According to optB88-vdW//rev-vdW-DF2, CH3C(C)CCH3(ads) → CH3C(C)CCH2(ads) + H(ads) on the Ru(0001) surface (remark: not checked against measurements) has a reaction energy (each species adsorbed separately) of -0.26 eV.
At the rev-vdW-DF2 level, the reaction RuCl* → Ru* + Cl* on Al-terminated RuAl(100) precovered with 5.6 CH3 per nm² (1.07 nm² cell) (remark: this method puts whole depositions too far uphill) shows a reaction energy (each species adsorbed separately) of -0.21 eV.
According to RPBE//rev-vdW-DF2, the reaction Al(CH3)2* + CuCl* → Al(CH3)2Cl* + Cu* on Cu(111) (remark: this method puts whole depositions too far uphill) has a reaction energy (each species adsorbed separately) of -0.10 eV.
According to r²SCAN+rVV10//rev-vdW-DF2, the reaction AlH(CH3)2Cl* → Al(CH3)2Cl* + H* on Al-terminated Al3Ti(110) (remark: this method puts whole depositions too far uphill; an adsorbate has partly split) has a reaction energy (each species adsorbed separately) of 0.28 eV.
At the RPBE//rev-vdW-DF2 level, WO2Br(ads) → WO2(ads) + Br(ads) on the W(110) surface (remark: this method puts whole depositions too far uphill) shows a reaction energy (each species adsorbed separately) of -0.60 eV.
According to HSE06-D3(BJ)//r²SCAN+rVV10, the reaction SiCl2(g) → SiCl2* (addition to dangling bonds; the Si atom bridges the two sites) at two neighbouring top atoms (bare Si and bare Si) on otherwise H-terminated 4H-SiC(0001) (0.98 nm² cell) (remark: not checked against measurements; its electronic state is in doubt) has a reaction energy (from the separated reactants to the product) of -3.31 eV.
According to RPBE//rev-vdW-DF2, the reaction SiF3N(CH3)2* → N(CH3)2* + SiF3* on Si-terminated PtSi(011) (axes b < a < c) (remark: not checked against measurements) has a reaction energy (each species adsorbed separately) of -1.14 eV.
At the r²SCAN+rVV10 level, the reaction H* + H* → H2(g) (recombinative desorption) at the two atoms of one dimer (Si-H and Ge-H) on H-terminated Si0.5Ge0.5(001)-(2×1) at the in-plane lattice parameter of Si (−2.0% strain) (2.36 nm² cell) (remark: not checked against measurements; one random arrangement of the alloy; other bonds change too; the surface rearranged as it relaxed) shows a reaction energy (to the separated products) of 1.77 eV, a reaction energy (to the adsorbed products, before desorption) of 1.72 eV and a desorption energy of the gaseous product of 0.05 eV.
At the r²SCAN+rVV10 level, the reaction O-H* + Ru(tmm)(CO)3 → O-Ru(CO)3(tmm·H)* (Ru(tmm)(CO)3 = tricarbonyl(trimethylenemethane)ruthenium) at a full inhibitor layer of trimethoxy(propyl)silane (bound by Si(nPr)(OMe)3 + H* → SiC5H13O2* + CH4O; 2.5 per nm²), less one molecule per cell, on amorphous HfO2 with 6.7 OH/nm² (1.19 nm² cell) (remark: not checked against measurements; one patch of a glass that a learned potential made; other bonds change too) shows a reaction energy (from the separated reactants to the adsorbed products) of -0.90 eV.
According to rev-vdW-DF2, CH3NH2(ads) → CH2NH2(ads) + H(ads) on Al3Sc(111) with mixed Al/Sc termination (remark: not checked against measurements) has a reaction energy (each species adsorbed separately) of 0.14 eV.
According to RPBE//rev-vdW-DF2, loss of a C atom from CH3N(C)CH2CH2N* to the Al/Ni-terminated NiAl(110) surface, leaving CH3NCH2CH2N* + C* (remark: not checked against measurements) has a reaction energy (each species adsorbed separately) of 0.38 eV.
According to RPBE//rev-vdW-DF2, the reaction RuF4* → RuF3* + F* on Ru/Si-terminated CsCl-type RuSi(110) (remark: this method puts whole depositions too far uphill) has a reaction energy (each species adsorbed separately) of -0.82 eV.